{"compound": "RuBe2H6", "space_group": "R-3", "method": "r2SCANh", "volume per atom [Å³ per atom]": 8}
{"compound": "AlGe2AsO8", "space_group": "C2/c", "method": "r2SCAN+rVV10", "shear modulus of elasticity [GPa]": 154, "Young's modulus [GPa]": 386}
{"compound": "Ta₂CrFeC₃", "space_group": "Cm", "method": "r²SCAN", "calculated electronic band gap [eV]": 0.0}
{"compound": "PbCdTeO₆", "space_group": "P3̄1c", "method": "r²SCAN", "shear modulus of elasticity [GPa]": 64, "Young's modulus [GPa]": 166}
{"compound": "Y₂CClF", "space_group": "P321", "method": "r2SCAN+rVV10", "density [g/cm^3]": 4.24, "energy above the convex hull of competing phases [meV/atom]": 60, "cohesive energy per atom [eV/atom]": 5.97}
{"compound": "tetragonal tungsten bronze Ba₃Ta₅O₁₅ (110) surface", "method": "r²SCAN", "E_surf [J/m^2]": 1.2}
{"compound": "Li5Hf3N6", "space_group": "P31m", "system": "(0001) surface", "method": "r²SCAN", "E_surf [J/m^2]": 0.6}
{"compound": "Rb₂Ga₇Te", "space_group": "R3̄m", "method": "r2SCAN+rVV10", "calculated electronic band gap [eV]": 0.0}
{"compound": "Cs2KYH6", "space_group": "Fm-3m", "system": "gap: HSE06, wavelength: 589, thickness: 500", "method": "r2SCAN with independent particles and HSE06's gap, at 589 nm", "n at 589 nm (for ħω < direct E_g)": 1.75, "optical birefringence at λ = 589 nm (provided ħω is below the direct bandgap)": 0.000}
{"compound": "Ga3F8", "space_group": "Cc", "method": "r²SCAN", "volume per atom [Å³ per atom]": 12}
{"compound": "GeC11F24", "space_group": "P1", "method": "HSE", "calculated fundamental gap including spin–orbit effects [eV]": 2.76}
{"compound": "Mo₂GaB₂", "space_group": "Cmmm", "method": "r²SCAN", "bulk modulus [GPa]": 250}
{"compound": "InBO₂", "space_group": "P3̄m1", "method": "r²SCAN", "heat of formation [eV/atom]": -1.9}
{"compound": "ScZr2Pd2", "space_group": "I4/mmm", "method": "GGA-PBEsol", "mean specific surface energy of the Wulff polyhedron [J/m^2]": 1.60, "flatness of the equilibrium crystal shape": 1.06, "Wulff shape elongation": 1, "sphericity of the equilibrium crystal shape": 0.93, "formation energy at a particle size of 5 nm [eV/atom]": -0.407}
{"compound": "VW₅Sn", "space_group": "I4/mmm", "method": "r²SCAN", "shear modulus of elasticity [GPa]": 115, "Young's modulus [GPa]": 290}
{"compound": "La2CuRhO6", "space_group": "P21/c", "method": "HSE", "calculated minimum direct energy gap [eV]": 0.91}
{"compound": "Y₃Si₂", "space_group": "Cmmm", "method": "r²SCAN", "density [g/cm^3]": 4.36, "energy above the convex hull of competing phases [meV/atom]": 137, "cohesive energy per atom [eV/atom]": 5.01, "DOS(E_F) [per eV per atom]": 0.58}
{"compound": "Fe₂Co₂GaTe", "space_group": "P6̄", "method": "r²SCAN", "magnetization M [μ_B/atom]": 1.5}
{"compound": "Cd(NH₃)₂F₂", "space_group": "C2", "method": "r2SCAN+D4", "density [g/cm^3]": 3.44, "energy above the convex hull of competing phases [meV/atom]": 8}
{"compound": "AlVO₄", "space_group": "P1̄", "method": "r2SCAN+U", "shear modulus of elasticity [GPa]": 60, "Young's modulus [GPa]": 155}
{"compound": "Bi3NbO7", "space_group": "C2221", "method": "derived from HSE06, and from the study of self-trapping (r2SCAN, with the carrier's self-interaction removed), with any spin-orbit correction", "calculated bandgap with any SOC correction, minus the depth of the electron polaron level [eV]": 2.36}
{"compound": "SrFeO₃", "space_group": "Pm3̄m", "method": "HSE", "heat of formation [eV/atom]": -2.1}
{"compound": "Ba5In3HfTa3O18", "space_group": "P-1", "system": "neutral In vacancy, In-rich", "method": "r²SCAN", "defect formation enthalpy ΔH_f [eV]": 0.4}
{"compound": "CaTh(AsO₄)₂", "space_group": "I4̄m2", "method": "r²SCAN", "density [g/cm^3]": 5.45, "cohesive energy per atom [eV/atom]": 5.55, "lab value": "Ca0.5Th0.5AsO4 (alloy, zircon, I41/amd): density = 5.479 g/cm³ (directly measured density)"}
{"compound": "Ca2N3", "space_group": "C2/m", "system": "no spin", "method": "r²SCAN", "volume per atom [Å³ per atom]": 15}
{"compound": "Mg₉MnO₁₀ (100) surface", "space_group": "Cmmm", "method": "r²SCAN", "E_surf [J/m^2]": 0.9}
{"compound": "Rb₂Zn₂BeSe₄", "space_group": "Ibam", "method": "HSE", "calculated minimum direct energy gap [eV]": 3.35, "density [g/cm^3]": 4.45, "energy above the convex hull of competing phases [meV/atom]": 8}
{"compound": "Ni₅ZnGe₃ (101̄2) surface", "space_group": "P6₃/mcm", "system": "without spin polarization", "method": "r²SCAN", "E_surf [J/m^2]": 1.2}
{"compound": "Zn₁₆PdTi₁₅O₄₈", "space_group": "R3", "method": "r2SCANh", "volume per atom [Å³ per atom]": 10}
{"compound": "Pr₂AlO₃N", "space_group": "Immm", "method": "r²SCAN", "density [g/cm^3]": 6.88}
{"compound": "CaSnTe2", "space_group": "I41/amd", "method": "HSE", "calculated minimum direct energy gap [eV]": 1.14, "calculated fundamental gap including spin–orbit effects [eV]": 0.94}
{"compound": "Li₂CaBeAl₂N₄", "space_group": "Pc", "method": "HSEsol", "heat of formation [eV/atom]": -1.1}